Calculated properties

## amorphous Ga-Zn oxide (Ga:Zn = 5:1), O atom (bonded to 3 Ga and 1 Zn; 2.51 Å from the defect) at an O vacancy (charge 0; the missing O was bonded to 3 Ga and 1 Zn; nearest metals Ga at 1.6 Å, Ga at 1.8 Å, Ga at 2.1 Å, Zn at 2.7 Å and Ga at 3.5 Å)
HSE06 on r²SCAN geometries results
remark: such values missed their lab check; a learned potential made the glass
¹⁷O quadrupole coupling constant (C_Q): 1.82 MHz

## In2O3 (amorphous), O atom (bonded to 4 In; 3.72 Å from the defect) at an O vacancy with one H 2.6 Å away (charge -1; as H on metal; the missing O was bonded to 4 In; the metals nearest to the vacant site are In at 1.8 Å, In at 2.1 Å, In at 2.3 Å, In at 3.0 Å and In at 3.9 Å)
r²SCAN results
remark: such values missed their lab check; a learned potential made the glass; it may ionize in a larger cell; metals trap two of the electrons, and in HSE06 such forms are almost never as stable as charge +1
¹⁷O quadrupole coupling constant (C_Q): -1.78 MHz
quadrupolar asymmetry parameter η_Q: 0.10

## amorphous In-Ga oxide (In:Ga = 1:1), O atom (bonded to 2 In and 1 Ga; 2.61 Å from the defect) at interstitial H (charge -1; as H on metal; nearest metals Ga at 1.5 Å, In at 2.0 Å, In at 2.8 Å, Ga at 3.1 Å and In at 3.5 Å)
LAK on r²SCAN geometries results
remark: such values missed their lab check; a learned potential made the glass; usually not the lowest form at this charge
¹⁷O quadrupole coupling constant (C_Q): 4.00 MHz

## amorphous indium zinc oxide with an atomic In:Zn ratio of 5:1, O atom (bonded to 3 In and 1 Zn at 2.09 to 2.16 Å), melt-quench model no. 4, without defects
HSE06 on r²SCAN geometries results
remark: such values missed their lab check; a learned potential made the glass
¹⁷O quadrupole coupling constant (C_Q): -3.24 MHz

## amorphous In-Ga-Zn-O (In:Ga:Zn = 2:1:3), O atom (bonded to 2 In, 1 Ga and 1 Zn; 3.28 Å from the defect) at an O vacancy (charge +2; the missing O was bonded to 1 In, 1 Ga and 2 Zn; nearest metals Zn at 2.2 Å, Ga at 2.3 Å, Zn at 2.4 Å, In at 2.6 Å and Zn at 3.4 Å)
LAK on r²SCAN geometries results
remark: such values missed their lab check; a learned potential made the glass
¹⁷O quadrupole coupling constant (C_Q): 2.23 MHz

## amorphous In-Ga-Zn-O (In:Ga:Zn = 1:4:1), O atom (bonded to 3 Ga; 2.60 Å from the defect) at interstitial H (charge +1; as a hydroxyl; nearest metals Ga at 2.5 Å, Ga at 2.6 Å, Ga at 2.6 Å, Ga at 3.1 Å and Ga at 3.2 Å)
r²SCAN results
remark: such values missed their lab check; a learned potential made the glass
¹⁷O quadrupole coupling constant (C_Q): 6.30 MHz
quadrupolar asymmetry parameter η_Q: 0.12

## amorphous gallium zinc oxide with an atomic Ga:Zn ratio of 1:2, O atom (bonded to 3 Zn; 3.93 Å from the defect) at interstitial H (charge -1; as a hydroxyl; nearest metals Zn at 2.3 Å, Zn at 2.4 Å, Zn at 2.4 Å, Zn at 2.7 Å and Ga at 2.9 Å)
HSE06 on r²SCAN geometries results
remark: such values missed their lab check; a learned potential made the glass; it may ionize in a larger cell; metals trap two of the electrons, and in HSE06 such forms are almost never as stable as charge +1; includes a lasting rearrangement of the glass
¹⁷O quadrupole coupling constant (C_Q): 2.01 MHz

## amorphous In-Ga-Zn-O (In:Ga:Zn = 10:1:1), O atom (bonded to 3 In; 3.18 Å from the defect) at an O vacancy (charge +2; the missing O was bonded to 4 In; nearest metals In at 2.2 Å, In at 2.4 Å, In at 2.7 Å, In at 2.8 Å and In at 3.5 Å)
LAK on r²SCAN geometries results
remark: such values missed their lab check; a learned potential made the glass
¹⁷O quadrupole coupling constant (C_Q): 4.66 MHz

## amorphous gallium zinc oxide with an atomic Ga:Zn ratio of 1:5, O atom (bonded to 4 Zn; 2.80 Å from the defect) at interstitial H (charge +1; as a hydroxyl; nearest metals Zn at 2.4 Å, Zn at 2.4 Å, Zn at 2.5 Å, Zn at 2.6 Å and Zn at 2.8 Å)
r²SCAN results
remark: such values missed their lab check; a learned potential made the glass; includes a lasting rearrangement of the glass
¹⁷O quadrupole coupling constant (C_Q): 2.17 MHz
quadrupolar asymmetry parameter η_Q: 0.39

## amorphous gallium zinc oxide with an atomic Ga:Zn ratio of 1:1, O atom (bonded to 1 Ga and 3 Zn at 1.87 to 2.11 Å), melt-quench model no. 7, without defects
r²SCAN results
remark: such values missed their lab check; a learned potential made the glass
¹⁷O quadrupole coupling constant (C_Q): 2.34 MHz
quadrupolar asymmetry parameter η_Q: 0.38

## amorphous In-Ga-Zn-O (In:Ga:Zn = 5:1:6), O atom (bonded to 2 In and 1 Ga; to 2 In and 2 Ga without the defect; 3.04 Å from the defect) at interstitial H (charge +1; as a hydroxyl; nearest metals In at 2.6 Å, In at 2.7 Å, In at 2.7 Å, Zn at 2.9 Å and Ga at 2.9 Å)
HSE06 on r²SCAN geometries results
remark: such values missed their lab check; a learned potential made the glass; includes a lasting rearrangement of the glass
¹⁷O quadrupole coupling constant (C_Q): 3.86 MHz

## amorphous indium gallium oxide with an atomic In:Ga ratio of 2:1, O atom (bonded to 2 In and 1 Ga; to 3 In and 1 Ga without the defect; 1.72 Å from the defect) at interstitial H (charge -1; as a hydroxyl; nearest metals Ga at 2.3 Å, In at 2.4 Å, In at 2.5 Å, In at 2.7 Å and In at 2.8 Å)
HSE06 on r²SCAN geometries results
remark: such values missed their lab check; a learned potential made the glass; it may ionize in a larger cell; metals trap two of the electrons, and in HSE06 such forms are almost never as stable as charge +1
¹⁷O quadrupole coupling constant (C_Q): 5.56 MHz

## amorphous indium gallium oxide with an atomic In:Ga ratio of 1:5, O atom (bonded to 3 Ga; 2.87 Å from the defect) at an O vacancy (charge +2; the missing O was bonded to 3 Ga; nearest metals Ga at 2.2 Å, Ga at 2.6 Å, Ga at 2.9 Å, Ga at 3.1 Å and Ga at 3.1 Å)
r²SCAN results
remark: such values missed their lab check; a learned potential made the glass
¹⁷O quadrupole coupling constant (C_Q): 4.94 MHz
quadrupolar asymmetry parameter η_Q: 0.29

## amorphous In-Zn oxide (In:Zn = 1:5), O atom (bonded to 1 In and 3 Zn; 3.89 Å from the defect) at an O vacancy (charge +2; the missing O was bonded to 2 In and 2 Zn; nearest metals Zn at 2.0 Å, In at 2.4 Å, Zn at 2.6 Å, In at 2.9 Å and Zn at 3.3 Å)
LAK on r²SCAN geometries results
remark: such values missed their lab check; a learned potential made the glass
¹⁷O quadrupole coupling constant (C_Q): 1.52 MHz

## amorphous In-Ga-Zn-O (In:Ga:Zn = 1:3:6), O atom (bonded to 1 Ga and 2 Zn; 3.31 Å from the defect) at an O vacancy (charge +2; the missing O was bonded to 1 Ga and 3 Zn; nearest metals Zn at 2.0 Å, Zn at 2.0 Å, Ga at 2.2 Å, Zn at 2.8 Å and Ga at 3.0 Å)
r²SCAN results
remark: such values missed their lab check; a learned potential made the glass; includes a lasting rearrangement of the glass; the sign means little, as η is near 1
¹⁷O quadrupole coupling constant (C_Q): -4.55 MHz
quadrupolar asymmetry parameter η_Q: 1

## amorphous In-Ga-Zn oxide (In:Ga:Zn = 4:1:1), O atom (bonded to 4 In; 3.28 Å from the defect) at an O vacancy holding one H (charge +1; as H on metal; the missing O was bonded to 4 In; nearest metals In at 2.1 Å, In at 2.3 Å, In at 2.5 Å, In at 2.6 Å and Ga at 3.3 Å)
r²SCAN results
remark: such values missed their lab check; a learned potential made the glass
¹⁷O quadrupole coupling constant (C_Q): 3.00 MHz
quadrupolar asymmetry parameter η_Q: 0.66

## amorphous gallium zinc oxide with an atomic Ga:Zn ratio of 2:1, O atom (bonded to 2 Ga and 1 Zn; 3.63 Å from the defect) at an O vacancy holding two H (charge +2; as one H on metal and a hydroxyl; the missing O was bonded to 2 Ga and 1 Zn; nearest metals Ga at 1.7 Å, Zn at 2.0 Å, Ga at 2.5 Å, Zn at 2.9 Å and Ga at 3.1 Å)
r²SCAN results
remark: such values missed their lab check; a learned potential made the glass; includes a lasting rearrangement of the glass
¹⁷O quadrupole coupling constant (C_Q): 5.99 MHz
quadrupolar asymmetry parameter η_Q: 0.37

## amorphous indium zinc oxide with an atomic In:Zn ratio of 2:1, O atom (bonded to 2 In and 1 Zn; 2.99 Å from the defect) at an O vacancy holding one H (charge +1; as H on metal; the missing O was bonded to 2 In and 2 Zn; nearest metals Zn at 2.2 Å, Zn at 2.3 Å, In at 2.3 Å, In at 2.6 Å and In at 3.0 Å)
HSE06 on r²SCAN geometries results
remark: such values missed their lab check; a learned potential made the glass
¹⁷O quadrupole coupling constant (C_Q): 5.52 MHz

## amorphous InGaZnO4 (cooled at 3 K/ps), O atom (bonded to 1 In, 1 Ga and 2 Zn; 3.59 Å from the defect) at an O vacancy holding one H (charge -1; as H on metal; the missing O was bonded to 2 Ga and 2 Zn; nearest metals Ga at 1.6 Å, Zn at 1.7 Å, Zn at 2.0 Å, Ga at 2.5 Å and Zn at 3.4 Å)
r²SCAN results
remark: such values missed their lab check; a learned potential made the glass; it may ionize in a larger cell; metals trap two of the electrons, and in HSE06 such forms are almost never as stable as charge +1; the sign means little, as η is near 1
¹⁷O quadrupole coupling constant (C_Q): -1.80 MHz
quadrupolar asymmetry parameter η_Q: 0.96

## amorphous In-Ga-Zn-O (In:Ga:Zn = 3:2:1), O atom (bonded to 2 In and 2 Ga; 2.72 Å from the defect) at an O vacancy holding two H (charge 0; as two H on metals; the missing O was bonded to 2 In, 1 Ga and 1 Zn; nearest metals Zn at 1.7 Å, Ga at 2.0 Å, In at 2.8 Å, In at 2.8 Å and In at 3.2 Å)
r²SCAN results
remark: such values missed their lab check; a learned potential made the glass; includes a lasting rearrangement of the glass
¹⁷O quadrupole coupling constant (C_Q): -2.31 MHz
quadrupolar asymmetry parameter η_Q: 0.77

## amorphous In-Ga-Zn-O (In:Ga:Zn = 2:1:2), O atom (bonded to 1 In, 1 Ga and 1 Zn; 3.66 Å from the defect) at interstitial H (charge +1; as a hydroxyl; nearest metals Zn at 2.4 Å, Zn at 2.4 Å, In at 2.5 Å, In at 2.6 Å and Ga at 2.7 Å)
r²SCAN results
remark: such values missed their lab check; a learned potential made the glass
¹⁷O quadrupole coupling constant (C_Q): 4.72 MHz
quadrupolar asymmetry parameter η_Q: 0.41

## Ga2O3 (amorphous), O atom (bonded to 3 Ga at 1.86 to 1.93 Å) (the highest in coupling of 3 such), melt-quench model no. 5, without defects
HSE06 on r²SCAN geometries results
remark: such values missed their lab check; a learned potential made the glass
¹⁷O quadrupole coupling constant (C_Q): 6.82 MHz

## amorphous In-Ga-Zn-O (In:Ga:Zn = 2:3:1), O atom (bonded to 2 In and 2 Ga; 3.59 Å from the defect) at interstitial H (charge -1; as a hydroxyl; nearest metals Ga at 2.4 Å, Zn at 2.6 Å, In at 2.8 Å, Ga at 3.0 Å and Ga at 3.1 Å)
HSE06 on r²SCAN geometries results
remark: such values missed their lab check; a learned potential made the glass; metals trap two of the electrons, and in HSE06 such forms are almost never as stable as charge +1; includes a lasting rearrangement of the glass
¹⁷O quadrupole coupling constant (C_Q): 3.76 MHz

## amorphous In-Ga-Zn-O (In:Ga:Zn = 3:1:1), O atom (bonded to 3 In and 1 Ga; 3.02 Å from the defect) at an O vacancy holding two H (charge +2; as one H on metal and a hydroxyl; the missing O was bonded to 3 In and 1 Zn; nearest metals In at 2.1 Å, In at 2.2 Å, Zn at 2.7 Å, In at 2.7 Å and Zn at 2.9 Å)
r²SCAN results
remark: such values missed their lab check; a learned potential made the glass
¹⁷O quadrupole coupling constant (C_Q): -1.16 MHz
quadrupolar asymmetry parameter η_Q: 0.72

## amorphous In-Ga-Zn-O (In:Ga:Zn = 1:2:1), O atom (bonded to 2 In, 1 Ga and 1 Zn at 1.89 to 2.32 Å), melt-quench model no. 7, without defects
r²SCAN results
remark: such values missed their lab check; a learned potential made the glass
¹⁷O quadrupole coupling constant (C_Q): 2.84 MHz
quadrupolar asymmetry parameter η_Q: 0.59

## amorphous In-Ga-Zn-O (In:Ga:Zn = 3:1:2), O atom (bonded to 2 In, 1 Ga and 1 Zn; 2.30 Å from the defect) at interstitial H (charge -1; as a hydroxyl; nearest metals Ga at 2.3 Å, In at 2.6 Å, In at 2.8 Å, In at 2.8 Å and Ga at 3.0 Å)
LAK on r²SCAN geometries results
remark: such values missed their lab check; a learned potential made the glass; it may ionize in a larger cell; metals trap two of the electrons, and in HSE06 such forms are almost never as stable as charge +1
¹⁷O quadrupole coupling constant (C_Q): 2.41 MHz

## amorphous indium gallium oxide with an atomic In:Ga ratio of 3:1, O atom (bonded to 2 In and 1 Ga; 3.64 Å from the defect) at interstitial H (charge +1; as a hydroxyl; nearest metals In at 2.4 Å, In at 2.6 Å, Ga at 2.8 Å, In at 2.8 Å and In at 3.0 Å)
LAK on r²SCAN geometries results
remark: such values missed their lab check; a learned potential made the glass; includes a lasting rearrangement of the glass
¹⁷O quadrupole coupling constant (C_Q): 4.90 MHz

## amorphous indium gallium oxide with an atomic In:Ga ratio of 1:2, O atom (bonded to 1 In and 2 Ga; 3.06 Å from the defect) at an O vacancy (charge +2; the missing O was bonded to 2 Ga; nearest metals Ga at 1.9 Å, Ga at 2.7 Å, Ga at 2.8 Å, In at 2.8 Å and Ga at 3.1 Å)
r²SCAN results
remark: such values missed their lab check; a learned potential made the glass
¹⁷O quadrupole coupling constant (C_Q): 4.79 MHz
quadrupolar asymmetry parameter η_Q: 0.39